Computed values

rev-vdW-DF2 predicts that CH₃CH₂C(O)CHCHCCH_ads on molybdenum (110) (remark: this method missed its lab check) has an adsorption energy (negative if bound) of -6.22 eV and a formation energy (against CH4(g), H2O(g) and H2(g)) of 3.88 eV.